DFT results

compound	system	method	remark	Fermi level, counted upwards from the conduction band minimum, at which the ion takes two electrons and parts into a neutral O vacancy and a distant ion (charge +1) [eV]
Cl on O's site in amorphous InGaZnO4 of low density (4.75 g/cm³)	at an O site originally bonded to Ga at 1.80 Å, Zn at 1.91 Å, Zn at 2.10 Å	HSE06 hybrid DFT	a learned potential made the glass; not checked against measurements; one site in one model	0.14
one Cl atom replacing one O atom in amorphous In-Ga-Zn oxide (In:Ga:Zn atomic ratio 1:1:2)	original O-site coordination: 1 Zn + 3 In at 1.97, 2.12, 2.17 and 2.30 Å, respectively	HSE06 (relaxed in HSE06)	a learned potential made the glass; not checked against measurements; one site in one model; includes a lasting rearrangement of the glass	0.15
fluorine substituting for oxygen in amorphous indium zinc oxide with In:Zn = 1:3	O site, d(O–Zn) = 1.92, 1.96, 1.99, 2.02 Å in the pristine structure	HISS	a learned potential made the glass; not checked against measurements; one site in one model; includes a lasting rearrangement of the glass	0.89